Calculated properties

[r2SCAN+rVV10] otherwise H-covered 3C-SiC(001)-2×1, reaction SiHCl3(g) → SiHCl2* + Cl* (dissociative adsorption) at the two atoms of one dimer (bare Si and bare Si), 1.52 nm² cell: d(Si–Si) at the TS (bond formed) = 3.25 angstrom, d(Cl–Si) at the TS (bond formed) = 2.37 angstrom, transition-state interatomic distance of the Si–Cl bond broken in the reaction = 2.17 angstrom, lower limit of the transition-state imaginary frequency = 71 cm^-1